tetragonal NaLa4Se5 in I4/m by r²SCAN+rVV10 => small-sphere absorption in water over the 400–700 nm range 13 μm²/μm³, small-sphere absorption in water over the 700–1350 nm range 27 μm²/μm³
orthorhombic Ti6PtGa5 in Immm by r2SCAN => 3d-projected electron count per Ti site in the occupied bands 2.9, barycentre of the filled part of the Ti 3d band referenced to the Fermi energy -1.64 eV, 5d-projected electron count per Pt site in the occupied bands 8.8, barycentre of the filled part of the Pt 5d band referenced to the Fermi energy -4.01 eV, 4s-projected electron count per Ga site in the occupied bands 1.1, barycentre of the filled part of the Ga 4s band referenced to the Fermi energy -6.99 eV
orthorhombic Co3Pt in Imm2 by r2SCAN => slope of ln(magnetic moment) vs. ln(volume) 0.53, hydrostatic bulk modulus 228 GPa
hexagonal PrPdHg in P-62m by r2SCAN => formation energy from the elements -0.75 eV atom⁻¹